Computed values

When Ti6CuTeSe (space group P-6) is calculated with DFT (r2SCAN), the near-Fermi-level density of states (DOS, window half-width ≈ 0.2 eV) is 0.600 states/eV per atom.
When IrCoNi2Al4 (space group I4mm) is calculated with DFT (r2SCAN), the near-Fermi-level density of states (DOS, window half-width ≈ 0.2 eV) is 0.516 states/eV per atom, the GH is 71.97 GPa, the modulus of elasticity (Hill average) is 192.4 GPa, the single-crystal elastic constant C11 is 330.4 GPa, the single-crystal elastic constant C12 is 74.54 GPa and the single-crystal elastic constant C13 is 185.5 GPa.
We ran DFT (PBEsol) on HfRhIn5 (space group P4/mmm) and found that its near-Fermi-level density of states (DOS, window half-width ≈ 0.2 eV) is 0.416 states/eV per atom.
We ran DFT (PBEsol) on La2Pd2Au3 (space group C2/m) and found that its near-Fermi-level density of states (DOS, window half-width ≈ 0.2 eV) is 0.442 states/eV per atom.
We ran DFT (LDA) on NbVI6 (space group P-31m) (-1.5% uniaxial strain along [11-20]) and found that its near-Fermi-level density of states (DOS, window half-width ≈ 0.2 eV) is 0.755 states/eV per atom, its spin polarisation in the vicinity of the Fermi level is 68.97 % and its maximum site-projected spin moment is 2.260 μ_B.
We ran DFT (r2SCAN) on VWGe4 (space group C2/m) (-2.4% biaxial strain in the (100) plane, other dimensions held) and found that its near-Fermi-level density of states (DOS, window half-width ≈ 0.2 eV) is 0.338 states/eV per atom, its strain energy Es is 24.21 meV atom⁻¹ and its average in-plane stress (tensile positive) is -11.23 GPa.
We ran DFT (r2SCAN) on PbSnCd2Se4 (space group R3m) (on the lattice of PbSnZn2Se4) and found that its near-Fermi-level density of states (DOS, window half-width ≈ 0.2 eV) is 0.028 states/eV per atom.
When NiCu5 (space group Cmmm) is calculated with DFT (PBEsol), the near-Fermi-level density of states (DOS, window half-width ≈ 0.2 eV) is 0.385 states/eV per atom.
When TaMo2S3Se3 (space group Cm) is calculated with r2SCAN+D3(BJ), the near-Fermi-level density of states (DOS, window half-width ≈ 0.2 eV) is 0.289 states/eV per atom.
We ran DFT (r2SCAN) on antifluorite K2IrBr6 and found that its near-Fermi-level density of states (DOS, window half-width ≈ 0.2 eV) is 0.883 states/eV per atom.
We ran HSE12s on CaAg6Ge2 (space group P4/mmm) (-2% biaxial strain in the (001) plane) and found that its near-Fermi-level density of states (DOS, window half-width ≈ 0.2 eV) is 0.263 states/eV per atom and its average in-plane stress (tensile positive) is -1.664 GPa.
When InCoSb (space group F-43m) is calculated with DFT (PBEsol), the near-Fermi-level density of states (DOS, window half-width ≈ 0.2 eV) is 0.643 states/eV per atom, the Fermi velocity averaged over the Fermi surface is 4.955 10⁵ m/s, the GH is 39.28 GPa, the modulus of elasticity (Hill average) is 105.0 GPa, the single-crystal elastic constant C11 is 177.2 GPa and the single-crystal elastic constant C12 is 72.15 GPa.
We ran DFT (PBEsol) on CrFe2ZnN (space group P4/mmm) and found that its near-Fermi-level density of states (DOS, window half-width ≈ 0.2 eV) is 0.921 states/eV per atom, its spin polarisation in the vicinity of the Fermi level is 3.32 %, its GH is 130.9 GPa, its modulus of elasticity (Hill average) is 324.1 GPa, its single-crystal elastic constant C13 is 113.1 GPa and its single-crystal elastic constant C33 is 529.8 GPa.
We ran DFT (PBEsol) on In3Ag2Co2Sb3 (space group P3m1) (-3.6% uniaxial strain along [1-100], other dimensions held) and found that its near-Fermi-level density of states (DOS, window half-width ≈ 0.2 eV) is 0.513 states/eV per atom, its strain energy Es is 10.13 meV atom⁻¹ and its uniaxial tensile stress (negative in compression) is -4.588 GPa.
When NiCuAl2 (space group P4/mmm) is calculated with DFT (LDA), the near-Fermi-level density of states (DOS, window half-width ≈ 0.2 eV) is 0.226 states/eV per atom and the Fermi velocity averaged over the Fermi surface is 9.189 10⁵ m/s.
When Nb6AgPd3 (space group Amm2) is calculated with HSEsol+SOC, the near-Fermi-level density of states (DOS, window half-width ≈ 0.2 eV) is 0.556 states/eV per atom.